Within HSE06 hybrid DFT, a N-on-O substitution (site 3 of 3) in CuTiO3 (No. 2) (substitution level 1/18) (remark: doubtful) is found to have a calculated widest gap near the Fermi level of 1.725 eV.